Formula, Space group, Functional, Result
KAlSeS, C2, PBEsol, volume 27.8 Å³ per atom
MgCd3SeTe3, P3m1, PBEsol, hole mass (harmonic mean over directions) 0.221 m_e; shear modulus (Hill average) 12.98 GPa; Young's modulus (Hill average) 35.31 GPa; elastic constant C11 60.54 GPa; elastic constant C12 35.20 GPa
Ba2CaSb2, P-3m1, HSE12, volume 41.0 Å³ per atom
Co2PtPd, Pmmm, N12, density of states within about 0.2 eV of the Fermi level 1.175 states/eV per atom; mean Fermi velocity 3.042 10⁵ m/s; spin polarisation near the Fermi level -71.26 %; largest spin moment on one atom 1.752 μB